Computed values

| crystal | symmetry | case | method | remark | result |
|---|---|---|---|---|---|
| α-GeTe | R3m | Ta on Ge's site | r2SCAN+rVV10 | the spin is unsure | unpaired electrons (charge +3) 0.0; unpaired electrons (charge +2) 1; unpaired electrons (charge +1) 2; local moment on the Ta atom (charge +2, in its PAW sphere) 0.39 μB; local moment on the Ta atom (charge +1, in its PAW sphere) 0.83 μB |
| cubic diamond (carbon) | - | substitutional Y | r²SCAN | - | unpaired electrons (charge +2) 1; unpaired electrons (charge +1) 0.0; unpaired electrons (charge 0) 1; unpaired electrons (charge -1) 0.0; local moment on the Y atom (charge +2, in its PAW sphere) 0.19 μB; local moment on the Y atom (charge 0, in its PAW sphere) 0.34 μB |